Calculated properties

Calculations on Niᵢ in zinc-blende indium phosphide in F-43m, #216 with DFT-HSE06 (remark: a lower state may be missing; less sure for a partly filled d or f shell; this method missed its lab check) yield a transition level above valence band (+1/0) of 1.05 eV and a transition level below conduction band (+1/0) of 0.37 eV.